Formula, Space group, Theory, Electronic permittivity by r2SCAN
Cd₃AsI₃, "Cmc2₁, no. 36", r2SCAN meta-GGA, 5.42
NaSbTe2, Fd-3m, r2SCAN meta-GGA, 13.98
MgHgO2, R-3m, r2SCAN meta-GGA, 4.89
TlGa₂B₃O₉, "Cc, no. 9", r2SCAN meta-GGA, 3.76
MoK₂O₄, "Fd3̄m, no. 227", r2SCAN meta-GGA, 2.70
BiSn₁₂Zn₁₂As₆P₁₇, "P1, no. 1", r2SCAN meta-GGA, 11.63
PdBa₂O₃, "Immm, no. 71", r2SCAN meta-GGA, 5.38
AlTe, "P3̄m1, no. 164", r2SCAN meta-GGA, 7.08